First-principles data

amorphous Si3N4 with 4.3 NH2 and 4.3 NH per nm², etch step (*N)SiF3 + HF(g) + NH3(g) → *NH + NH3(g) + SiF4(g) (HF breaking the last Si-N back bond, with NH3 as the proton's relay; once the site has reacted with 2 HF), at the Si that starts bonded to F at 1.57, F at 1.58, F at 1.59 and N at 1.68 Å, whose 1.68 Å bond breaks, 1.16 nm² cell
functional: transition-state theory on HSE06-D3(BJ)//r²SCAN+rVV10
remark: r2SCAN+rVV10 missed its lab check on barriers; a higher saddle may lie on the way; a lower path may exist; its edge-sharing tetrahedra may be unusually reactive; one patch of a glass that a learned potential made; one site of one small amorphous model; the reference surface relaxed to a lower form; the surface is metastable, as it has a lower form
log10 of the forward rate constant (s⁻¹) at 25 °C, starting from the adsorbed reactant: -30.1
log10 of the forward rate constant (s⁻¹) at 250 °C, starting from the adsorbed reactant: -12.1
log10 of the forward rate constant (s⁻¹) at 600 °C, starting from the adsorbed reactant: -2.5

hydroxylated Al2O3(0001) of the α phase, with 15.3 bridging OH groups per nm², reaction O-SiH(NMe2)2* + H2O → O-SiH(NMe2)(OH)* + HNMe2 (co-reactant's ligand exchange; following O-H* + SiH(NMe2)3 → O-SiH(NMe2)2* + HNMe2; the grafted Si is bonded to one O of the surface), 1.37 nm² cell
functional: r²SCAN+rVV10
position of the slab's highest filled level on the vacuum scale prior to the reaction step: -4.97 eV
E_LUMO − E_vac of the slab before reaction: -0.59 eV
change in outward electric dipole moment per cell on forming the activated complex from the unreacted surface: -0.33 e Å